Calculated properties

1. Tl4InI5 (space group No. 87): r²SCAN with spin–orbit coupling bandgap (r2SCAN, SOC included) 1.65 eV